Formula  Symmetry  System  Theory  Result
Cd$_{3}$SeTe$_{2}$  C2  neutral V$_{\mathrm{Se}}$ defect, 24-atom cell, from the pure elements  DFT-r2SCAN  defect formation energy 2.51 eV
ordered Si$_{0.5}$Sn$_{0.5}$  Imm2  (010)-oriented surface, 4.2 Å film, hydrogen-capped  PBE+D3  electron affinity 3.58 eV